{"formula": "CaIrAs", "sg": "P-6m2", "xc": "r²SCAN", "volume [Å³/atom]": 21}
{"formula": "Ru2Ge", "sg": "P-62m", "xc": "r²SCAN", "volume [Å³/atom]": 14}